Simulation summary

compound; system; method; remark; result
shorted metal-ferroelectric-metal structure of Pca2_1 Hf0.5Zr0.5O2(001) with O-terminated RuO2(100) as top and bottom electrodes; 8 cation planes thick, ordered alloy, rutile RuO2 strained to fit the film, abrupt single-domain model, polarization counted from cubic fluorite, with 1/2 O removed and 1/2 N added for each outermost cation at its top interface, polarized away from the top interface; r²SCAN+rVV10; "not checked against measurements; an electrode reconstructed; sensitive to spin"; through-thickness electric field in the film (positive along P, negative against it) -5.6 MV/cm
Rh(111)/Pca2_1-Hf0.5Zr0.5O2(111)/Rh(111) junction in short circuit; 6 cation planes thick, ordered alloy, fcc Rh strained to fit the film, abrupt single-domain model, polarization counted from cubic fluorite, with 1/2 O removed and 1/2 N added for each outermost cation at its top interface, polarized toward the top interface; TASK on r²SCAN+rVV10 geometries; not checked against measurements; through-thickness electric field in the film (positive along P, negative against it) -2.1 MV/cm
a shorted capacitor of tetragonal (P4mm) PbTiO3 (001) between Al(001) electrodes; 16 cation planes thick, ending in TiO2 below and PbO above, fcc Al strained to fit the film, abrupt single-domain model, polarized toward the top interface; RPBE on r²SCAN+rVV10 geometries; "not checked against measurements; carriers spilled into the film in r2SCAN+rVV10, so barriers and fields reflect a pinned band edge, not the interface"; through-thickness electric field in the film (positive along P, negative against it) 1.3 MV/cm
(001) slab of ZrO2 in the monoclinic P21/c phase between shorted Ir(110) capacitor plates; 8 cation monolayers, lattice of the polar phase, twofold axis a pointing along the polar phase's long axis, fcc Ir pseudomorphically strained to the film, abrupt interfaces, one domain; TASK on r²SCAN+rVV10 geometries; not checked against measurements; absolute value of the out-of-plane field Ez in the film 0.0 MV/cm
a shorted capacitor of polar (Pca21) Hf0.5Zr0.5O2 (111) between Pt(111) electrodes; 6 cation planes thick, ordered alloy, fcc Pt strained to fit the film, abrupt single-domain model, polarization counted from cubic fluorite, with 1/2 O removed and 1/2 N added for each outermost cation at its top interface, polarized toward the top interface; r²SCAN+rVV10; "not checked against measurements; an electrode reconstructed"; through-thickness electric field in the film (positive along P, negative against it) -1.3 MV/cm
shorted metal-ferroelectric-metal structure of Pca2_1 ZrO2(001) with Ti-terminated TiN(111) as top and bottom electrodes; 8 cation planes thick, rock-salt TiN strained to fit the film, abrupt single-domain model, polarization counted from cubic fluorite, with 1 O added for each outermost cation at its top interface, polarized toward the top interface; r²SCAN+rVV10; not checked against measurements; through-thickness electric field in the film (positive along P, negative against it) 1.1 MV/cm
orthorhombic (Pca2_1) Hf0.5Zr0.5O2(001) ferroelectric capacitor with Mo(110) electrodes at zero bias; monodomain layer 8 cation planes thick, ordered cation sublattice, +1% strain along both in-plane axes, abrupt junctions, bcc Mo strained to be commensurate with the layer, P taken as the difference from cubic fluorite; LDA on r²SCAN+rVV10 geometries; not checked against measurements; through-thickness electric field in the film (positive along P, negative against it) -1.0 MV/cm
a shorted capacitor of tetragonal (P4mm) BaTiO3 (001) between Pt(001) electrodes; 17 cation planes thick, ending in BaO, fcc Pt strained to fit the film, abrupt single-domain model, with Pb in place of all the outermost cations at its top interface, polarized toward the top interface; PBEsol on r²SCAN+rVV10 geometries; not checked against measurements; through-thickness electric field in the film (positive along P, negative against it) -0.3 MV/cm
a shorted capacitor of polar (Pca21) Hf0.5Zr0.5O2 (001) between W(110) electrodes; 8 cation planes thick, ordered alloy, bcc W strained to fit the film, abrupt single-domain model, polarization counted from cubic fluorite, with Ta in place of all the outermost cations and 1/2 O added for each outermost cation at its top interface, polarized toward the top interface; RPBE on r²SCAN+rVV10 geometries; not checked against measurements; through-thickness electric field in the film (positive along P, negative against it) -1.1 MV/cm
capacitor at V = 0 (film: wurtzite Zn0.67Mg0.33O (0001), both electrodes: CoAl (001) with Al termination); 8 cation planes, zigzag-chain ordered alloy of the minority cation, CsCl-type CoAl clamped to the film's in-plane lattice parameter, single-domain film; RPBE on r²SCAN+rVV10 geometries; "not checked against measurements; an interface reacted; sensitive to the k-mesh; carriers spilled into the film in r2SCAN+rVV10, so barriers and fields reflect a pinned band edge, not the interface"; through-thickness electric field in the film (positive along P, negative against it) -1.1 MV/cm
orthorhombic (Pca2_1) HfO2(001) ferroelectric capacitor with W(110) electrodes at zero bias; 8 cation planes thick, bcc W strained to fit the film, abrupt single-domain model, polarization counted from cubic fluorite, with 1/2 N added for each outermost cation at its top interface, polarized toward the top interface; TASK on r²SCAN+rVV10 geometries; not checked against measurements; through-thickness electric field in the film (positive along P, negative against it) 1.1 MV/cm
short-circuited metal-ferroelectric-metal capacitor of P4mm KNbO3(001) with NbO2-terminated SrNbO3(001) as the metal; 17 cation planes thick, ending in KO, cubic perovskite SrNbO3 strained to fit the film, started as one domain, polarity named as it started; LDA on r²SCAN+rVV10 geometries; "not checked against measurements; the film split into two opposed domains, so its polarization and field are only means; sensitive to the k-mesh; carriers spilled into the film in r2SCAN+rVV10, so barriers and fields reflect a pinned band edge, not the interface; rough, as the potential in the film isn't linear"; through-thickness electric field in the film (positive along P, negative against it) 0.0 MV/cm
a shorted capacitor of polar (Pca21) HfO2 (001) between Ta(110) electrodes; 8 cation planes thick, bcc Ta strained to fit the film, abrupt single-domain model, polarization counted from cubic fluorite; r²SCAN+rVV10; not checked against measurements; through-thickness electric field in the film (positive along P, negative against it) 4.0 MV/cm
shorted capacitor of tetragonal (P4mm) BaTiO3 (001) on SrO-ended SrRuO3(001) and under Pd(001); slab of 17 cation planes, TiO2-terminated, cubic perovskite SrRuO3 and fcc Pd strained to fit the film, sharp single-domain model, P directed toward the bottom interface; PBEsol on r²SCAN+rVV10 geometries; "not checked against measurements; sensitive to spin; a band edge is near the Fermi level in r2SCAN+rVV10, so carriers may spill into the film"; through-thickness electric field in the film (positive along P, negative against it) -1.2 MV/cm
a shorted capacitor of tetragonal (P4mm) PbZr0.5Ti0.5O3 (001) between Au(001) electrodes; 17 cation planes thick, ending in (Zr,Ti)O2, ordered alloy, fcc Au strained to fit the film, abrupt single-domain model; RPBE on r²SCAN+rVV10 geometries; "not checked against measurements; sensitive to the k-mesh"; through-thickness electric field in the film (positive along P, negative against it) -3.4 MV/cm
(0001)-oriented wurtzite Al0.67Sc0.33N between shorted (110)-oriented molybdenum electrodes; 8 cation planes thick, ordered alloy with zigzag chains of the rarer cation, bcc Mo strained to fit the film, single domain, with 1/3 F added for each outermost cation at its top interface, polarized toward the top interface; RPBE on r²SCAN+rVV10 geometries; not checked against measurements; through-thickness electric field in the film (positive along P, negative against it) 2.0 MV/cm
(0001)-oriented wurtzite AlN between shorted (111)-oriented platinum electrodes; 8 cation planes thick, fcc Pt strained to fit the film, single domain, with 1/3 O added for each outermost cation at its top interface, polarized away from the top interface; TASK on r²SCAN+rVV10 geometries; "not checked against measurements; an electrode reconstructed; an interface reacted"; through-thickness electric field in the film (positive along P, negative against it) 0.9 MV/cm
a shorted capacitor of polar (Pca21) HfO2 (001) between Hf-ended HfN(111) electrodes; 8 cation planes thick, rock-salt HfN strained to fit the film, abrupt single-domain model, polarization counted from cubic fluorite; PBEsol on r²SCAN+rVV10 geometries; "not checked against measurements; the electrode is strained by up to 5.8%"; through-thickness electric field in the film (positive along P, negative against it) 4.1 MV/cm
RhAl/HfO2/RhAl capacitor (polar Pca2_1 (001) film, (110) electrodes, short-circuited); monodomain ferroelectric 8 cation layers thick, CsCl-phase RhAl strained to be commensurate with it, sharp interfaces, zero of polarization at cubic fluorite; r²SCAN+rVV10; not checked against measurements; through-thickness electric field in the film (positive along P, negative against it) 3.7 MV/cm